K6MgBr8 (Fm-3m, No. 225), evaluated at temperature T = 300 K by r²SCAN+rVV10 => median free path (heat carriers) 7.4 nm, median speed (heat carriers) 1.5 km/s, median lifetime (heat carriers) 4.8 ps
Cr2SnTeO8 (Cmmm, No. 65), evaluated at temperature T = 300 K by r²SCAN+U => median free path (heat carriers) 100 nm, median speed (heat carriers) 4.1 km/s, median lifetime (heat carriers) 21 ps
YScO2Te (P2_1/m, No. 11), evaluated at temperature T = 600 K by r2SCAN => median free path (heat carriers) 12 nm, median speed (heat carriers) 2.6 km/s, median lifetime (heat carriers) 5.0 ps
BaMgTe2O7 (Ama2), at 600 K by r2SCAN => median free path (heat carriers) 12 nm, median speed (heat carriers) 2.6 km/s, median lifetime (heat carriers) 4.3 ps
MnGa2S4 (P-42m), at 300 K by r2SCAN => median free path (heat carriers) 110 nm, median speed (heat carriers) 2.6 km/s, median lifetime (heat carriers) 38 ps
zircon dysprosium vanadate, evaluated at temperature T = 300 K by r2SCAN => median free path (heat carriers) 36 nm, median speed (heat carriers) 3.0 km/s, median lifetime (heat carriers) 11 ps
CuMgP4O12 (C2/c), at 300 K by r2SCAN => median free path (heat carriers) 17 nm, median speed (heat carriers) 3.2 km/s, median lifetime (heat carriers) 4.8 ps
Mn3TiS6 (R3, No. 146), evaluated at temperature T = 300 K by r2SCAN => median free path (heat carriers) 20 nm, median speed (heat carriers) 2.8 km/s, median lifetime (heat carriers) 5.6 ps